First-principles data

HISS run on ThP2S6 (P42/m, tetragonal), (101) face, 11.3 Å slab finished: calculated VBM–CBM gap = 3.41 eV
BLYP run on TiMnSb (Pnma, orthorhombic), (001) face, 11.7 Å slab (remark: doubtful) finished: calculated VBM–CBM gap = 0.00 eV
HSE03 run on CaMg5Pt6 (Cmmm, orthorhombic), (010) face, 19.1 Å slab finished: calculated VBM–CBM gap = 0.00 eV
PBEsol run on NbMo2 (P-3m1), (10-10) surface, 11.6 Å film finished: calculated VBM–CBM gap = 0.00 eV
PBEsol run on CaMgPt2Al, film, in (100) orientation,, about 10 Å thick, with indium in place of the outermost aluminum finished: calculated VBM–CBM gap = 0.00 eV
HSE06 run on CaAuCuGe2 (I-4m2, tetragonal) finished: calculated VBM–CBM gap = 0.00 eV
HSE06 run on Sc2Au3Ag (P4mm, tetragonal), (110) face, 12.4 Å slab finished: calculated VBM–CBM gap = 0.00 eV
HSE06 run on TiSiC2 (P3m1, trigonal), (11-20) face, 4.9 Å slab finished: calculated VBM–CBM gap = 1.18 eV